Computed values

Calculations on LaAlS2 (Pmn21) with PET-OMat-S (machine-learned potential) yield a G_VRH of 36.29 GPa, a polycrystalline Young's modulus (Hill) of 87.35 GPa, a maximum phonon frequency at Γ (simulation cell) of 384.5 cm^-1, a VRH Poisson's ratio of 0.203, a longitudinal sound velocity vl (polycrystalline) of 4.723 km/s and an aggregate shear-wave velocity VS of 2.881 km/s.
Calculations on rhombohedral CsNaLiLaI₆ (R3) with PBEsol yield a G_VRH of 4.32 GPa, a polycrystalline Young's modulus (Hill) of 11.57 GPa, an elastic tensor component C11 of 20.84 GPa, an elastic tensor component C12 of 11.84 GPa, an elastic tensor component C13 of 7.20 GPa and an elastic tensor component C33 of 15.86 GPa.
Calculations on rhombohedral ordered Ba₀.₅Ca₀.₅F (R3̄m) with LDA yield a G_VRH of 19.45 GPa, a polycrystalline Young's modulus (Hill) of 52.10 GPa, an elastic tensor component C11 of 84.24 GPa, an elastic tensor component C12 of 42.56 GPa, an elastic tensor component C13 of 37.32 GPa and an elastic tensor component C33 of 83.65 GPa.
With PBEsol, we obtain for trigonal LaMn₂Sb₂ (P3̄m1) a G_VRH of 26.61 GPa, a polycrystalline Young's modulus (Hill) of 69.98 GPa, a max. atomic spin moment ms of 3.506 μ_B, a VRH Poisson's ratio of 0.315, a longitudinal sound velocity vl (polycrystalline) of 3.858 km/s and an aggregate shear-wave velocity VS of 2.004 km/s.